First-principles data

RPA@r²SCAN predicts that TiW3 (Immm) has a formation enthalpy of 0.0 eV atom⁻¹. PBEsol predicts that LiNbO3-type ZnSnO3 (R3c, no. 161) (biaxial ε∥ = +2%, (11-20) plane) (remark: doubtful) has a static εr of 18. HSE06 gives GaAl5 (P-3m1, no. 164) a theoretical electronic band gap of 0.0 eV. HSE06 gives Ga2AlNSb2 (I-4m2, no. 119) a theoretical electronic band gap of 0.0 eV. PBEsol gives In2Al2NSb3 (R3m, no. 160) a formation enthalpy of 0.1 eV atom⁻¹. r2SCAN gives HgZnSe2 (P63mc) (remark: doubtful: the gap is so narrow that the bands may be inverted) a me* of 0.03 mₑ. TASK predicts that ordered Al0.5Ga0.5Sb0.75P0.25 (Cmm2, no. 35) has a me* of 0.16 mₑ. r2SCAN gives TaIrRhNi (Pmmm) a density ρ of 16.02 g cm⁻³, a mean nearest-neighbor separation of 2.673 angstrom, a cell length a of 3.695 angstrom, a b of 3.864 angstrom, a c-axis lattice parameter of 3.883 angstrom and a mean distance between the tantalum site and the 12 closest atoms of 2.697 angstrom.